First-principles data

[DFT-HSE06] Si vacancy decorated with 2 H atoms near the interface of Si4O5N2 on Si(001), 3.4 Å into the Si from interface 1 (remark: one site in one model; a nearby site is lower; a lower state of another sort isn't counted; a broken-symmetry spin state; not checked against measurements): passivation reaction energy ΔE_r (products minus reactants, H2 molecules as the atom reservoir, E_F at mid-gap of Si) = -1.97 eV
[HISS] near-interface V_N–H defect in the HfO2/GaN(0001) stack, 1.5 Å into the GaN from interface 1, the Ga face, (0001), of GaN against HfO2 (remark: one site in one model; the defect moves or rebonds away from this site; includes a wider rearrangement of the stack; the passivant doesn't stay bonded at the defect; its depth differs with its charge; not checked against measurements): passivation reaction energy relative to H2 molecules, with the Fermi level at GaN midgap (negative if exothermic) = -1.13 eV
[HISS] an O vacancy with added 2 H near the interface of Al-doped HfO2/SiO2 on Si(001), 0.5 Å into the amorphous SiO2 from interface 2, the first interface of SiO2 with HfO2 (remark: one site in one model; not checked against measurements): passivation reaction energy ΔE_r (products minus reactants, H2 molecules as the atom reservoir, E_F at mid-gap of Si) = -0.28 eV
[DFT-r2SCAN] an O vacancy with added H near the interface of amorphous Al2O3 on bixbyite In2O3(001), 5.2 Å into the amorphous Al2O3 from interface 1 (remark: one site in one model; the defect moves or rebonds away from this site; a lower structure may be missing; the passivant doesn't stay bonded at the defect; includes a wider rearrangement of the stack; not checked against measurements): passivation reaction energy with respect to H2 molecules, with the Fermi level at midgap of bixbyite In2O3 (negative = exothermic) = -1.78 eV
[DFT-HSE06] near-interface Si dangling bond (three N neighbours) with an extra H, Si3N4 on polar-face Al0.25Ga0.75N, 1.0 Å into the amorphous Si3N4 from interface 2, the N face, (000-1), of Al0.25Ga0.75N against Si3N4 (remark: one site in one model; a lower structure may be missing; not checked against measurements): passivation reaction energy relative to H2 molecules, with the Fermi level at Al0.25Ga0.75N midgap (negative if exothermic) = -0.30 eV
[DFT-HSE06] F on N's site with added H near the interface of Al2O3 on GaN(0001), 6.2 Å into the GaN from interface 1, the Ga face, (0001), of GaN against Al2O3 (remark: one site in one model; not checked against measurements): passivation reaction energy relative to H2 molecules, with the Fermi level at GaN midgap (negative if exothermic) = 0.89 eV
[DFT-r2SCAN] an O vacancy with added H near the interface of amorphous HfO2 on amorphous InGaZnO4, 2.0 Å into the amorphous InGaZnO4 from interface 2 (remark: one site in one model; a nearby site is lower; a lower state of another sort isn't counted; a lower structure may be missing; the passivant doesn't stay bonded at the defect; includes a wider rearrangement of the stack; its depth differs with its charge; not checked against measurements): passivation energy with respect to molecular H2 for E_F at midgap of amorphous InGaZnO4 (exothermic < 0) = -1.45 eV
[DFT-HSE06] La on Si's site with added H near the interface of nitrided SiO2 on the polar faces of 4H-SiC, 2.9 Å into the 4H-SiC from interface 1, the Si face, (0001), of 4H-SiC against nitrided SiO2 (remark: one site in one model; not checked against measurements): reaction energy ΔE for passivation with H2 molecules as the atom reservoir (ΔE < 0 if exothermic, E_F at midgap in 4H-SiC) = 0.66 eV
[HISS] an N vacancy with added H near the interface of pseudomorphic Al0.25Ga0.75N on GaN(0001), 1.6 Å into the Al0.25Ga0.75N from interface 2, the N face, (000-1), of GaN against Al0.25Ga0.75N (remark: one site in one model; the passivant doesn't stay bonded at the defect; not checked against measurements): passivation reaction energy relative to H2 molecules, with the Fermi level at GaN midgap (negative if exothermic) = -0.07 eV
[DFT-r2SCAN] V_PH complex close to the In0.5Ga0.5As(pseudomorphic)/InP(001) interface, 2.3 Å into the InP from interface 1 (remark: one site in one model; not checked against measurements): passivation reaction energy relative to H2 molecules, with the Fermi level at In0.5Ga0.5As midgap (negative if exothermic) = 0.07 eV
[DFT-r2SCAN] C on Ga's site with added H near the interface of Al2O3 on cation-terminated In0.5Ga0.5As(001), 2.9 Å into the In0.5Ga0.5As from interface 1, the upper cation-terminated (001) face of In0.5Ga0.5As against Al2O3 (remark: one site in one model; includes a wider rearrangement of the stack; the defect moves or rebonds away from this site; not checked against measurements): passivation reaction energy relative to H2 molecules, with the Fermi level at In0.5Ga0.5As midgap (negative if exothermic) = -1.10 eV
[HISS] N dangling-bond site backed by two Si with H added, close to the Si3N4/polar-GaN interfaces, 2.7 Å into the amorphous Si3N4 from interface 1, the Ga face, (0001), of GaN against Si3N4 (remark: one site in one model; a lower structure may be missing; not checked against measurements): passivation reaction energy relative to H2 molecules, with the Fermi level at GaN midgap (negative if exothermic) = -2.31 eV
[HISS] an O vacancy with added H near the interface of amorphous Al2O3 on SnO(001), 1.1 Å into the amorphous Al2O3 from interface 1 (remark: one site in one model; a nearby site is lower; a lower state of another sort isn't counted; not checked against measurements): passivation reaction energy relative to H2 molecules, with the Fermi level at SnO midgap (negative if exothermic) = -0.96 eV
[DFT-r2SCAN] an In vacancy with added 2 H near the interface of amorphous HfO2 on amorphous In2O3, 3.0 Å into the amorphous In2O3 from interface 1 (remark: one site in one model; includes a wider rearrangement of the stack; not checked against measurements): passivation energy with respect to molecular H2 for E_F at midgap of amorphous In2O3 (exothermic < 0) = -4.66 eV
[HISS] V_N + 2H defect close to the interface of SiO2 on the polar faces of GaN, 1.3 Å into the GaN from interface 1, the Ga face, (0001), of GaN against SiO2 (remark: one site in one model; the defect moves or rebonds away from this site; includes a wider rearrangement of the stack; an unsure charge correction; the passivant doesn't stay bonded at the defect; its depth differs with its charge; not checked against measurements): passivation reaction energy relative to H2 molecules, with the Fermi level at GaN midgap (negative if exothermic) = -0.15 eV
[DFT-r2SCAN] Si vacancy decorated with 3 H atoms near the interface of Si3N4 on Si(001), 1.2 Å into the Si from interface 1 (remark: one site in one model; includes a wider rearrangement of the stack; the carrier is trapped on other atoms nearby; not checked against measurements): passivation reaction energy ΔE_r (products minus reactants, H2 molecules as the atom reservoir, E_F at mid-gap of Si) = -1.20 eV
[DFT-r2SCAN] N_Si + H near the SiO2/Si(001) interface (model 3), 3.9 Å into the Si from interface 1 (remark: one site in one model; not checked against measurements): passivation reaction energy ΔE_r (products minus reactants, H2 molecules as the atom reservoir, E_F at mid-gap of Si) = -0.93 eV
[DFT-HSE06] Ge_3≡Ge• + H near the GeO2/Ge(001) interface, 1.4 Å into the Ge from interface 2 (remark: one site in one model; a lower structure may be missing; not checked against measurements): passivation reaction energy ΔE_r (products minus reactants, H2 molecules as the atom reservoir, E_F at mid-gap of Ge) = -0.34 eV
[DFT-HSE06] vacant O site with 2 additional H near the a-HfO2/a-SiO2 interface (model #2), 0.3 Å into the amorphous HfO2 from interface 1 (remark: one site in one model; a lower structure may be missing; includes a wider rearrangement of the stack; its depth differs with its charge; not checked against measurements): passivation energy with respect to molecular H2 for E_F at midgap of amorphous HfO2 (exothermic < 0) = -0.18 eV
[r2SCAN+rVV10] dangling bond on twofold Hf-coordinated O with H added near the interface between amorphous HfO2 and a MoS2 monolayer, 1.4 Å into the amorphous HfO2 from interface 2 (remark: one site in one model; a lower structure may be missing; not checked against measurements): passivation reaction energy (negative if exothermic) exchanging atoms with H2 molecules at a Fermi level at mid-gap of monolayer MoS2 = -2.12 eV
[HISS] N on Si's site with added H near the interface of pseudomorphic Si0.75Ge0.25 on Si(001), 0.3 Å into the Si0.75Ge0.25 from interface 1 (remark: one site in one model; the passivant doesn't stay bonded at the defect; not checked against measurements): passivation reaction energy relative to H2 molecules, with the Fermi level at Si0.75Ge0.25 midgap (negative if exothermic) = -0.44 eV